DFT results

| Formula | Symmetry | Case | Method | Mass that the first step takes up as Ni [%] |
|---|---|---|---|---|
| TaWC2 | P-6m2 | - | DFT-r2SCAN | 7.5 |
| C7RuW6 | P-6m2, No. 187 | species: Ni, start: crystal | DFT-PBEsol | 109.4 |